DFT results

We ran transition-state theory on HSE06-D3(BJ)//r2SCAN+rVV10 on the reaction O-H* + HfCp(NMe2)3 → O-Hf(C5H5)(NMe2)2* + HNMe2 (HfCp(NMe2)3 = (cyclopentadienyl)tris(dimethylamido)hafnium) at a full inhibitor layer of butylphosphonic acid (bound by BuPO3H2 + OH* → PC4H10O3* + H2O; 3.4 per nm²), less one molecule per cell, on amorphous SiO2 with 4.1 OH per 100 Å² of surface (1.45 nm² cell, gas at 10 Pa) (remark: not checked against measurements; a spectator ligand has slipped on or left its metal; one patch of a glass that a learned potential made; the slab has a lower form; with estimated vibrations) and found that its log10 of the rate constant of the reaction from the adsorbed state in s⁻¹ (250 °C) is -2.7.
When the reaction N-H* + Ru(PhEt)(Et-chd) → N-Ru(Et-chd)(PhEt·H)* (Ru(PhEt)(Et-chd) = (1-ethyl-1,4-cyclohexadiene)(ethylbenzene)ruthenium) at a full inhibitor layer of acetylacetone (enol) (bound by Hacac + NH2* → C5H7O2* + NH3; 3.4 per nm²), less one molecule per cell, on amorphous Si3N4, surface groups: 4.3 NH2/nm² + 4.3 NH/nm² (1.16 nm² cell, gas at 10 Pa) is calculated with transition-state theory on optB88-vdW//r2SCAN+rVV10 (remark: not checked against measurements; a higher saddle may lie on the way; its edge-sharing tetrahedra may be unusually reactive; one patch of a glass that a learned potential made; the slab has a lower form; with estimated vibrations), the log10 of the rate constant of the reaction from the adsorbed state in s⁻¹ (250 °C) is -13.0.
We ran transition-state theory on optB88-vdW//r2SCAN+rVV10 on the reaction O-H* + MoOF4 → O-MoOF3* + HF at a full inhibitor layer of aniline (bound by aniline + OH* → C6H6N* + H2O; 4.5 per nm²), less one molecule per cell, on amorphous Al2O3 with 7.2 OH per 100 Å² of surface (1.11 nm² cell, gas at 10 Pa) (remark: not checked against measurements; a higher saddle may lie on the way; one patch of a glass that a learned potential made; the slab has a lower form; with estimated vibrations) and found that its log10 of the rate constant of the reaction from the adsorbed state in s⁻¹ (400 °C) is 1.8.
We ran transition-state theory on optB88-vdW//r2SCAN+rVV10 on the reaction [C2H3O2]* + Hf(OiPr)4 → OiPr* + [C2H3O2]Hf(OiPr)3* (Hf(OiPr)4 = tetraisopropoxohafnium) at a full inhibitor layer of acetic acid (bound by AcOH → C2H3O2* + ½ H2; 7.4 per nm²), less one molecule per cell, on bare W(110) (1.48 nm² cell, gas at 10 Pa) (remark: not checked against measurements; from a constrained structure, not a true saddle; with estimated vibrations) and found that its log10 of the rate constant of the reaction from the adsorbed state in s⁻¹ (250 °C) is -33.4.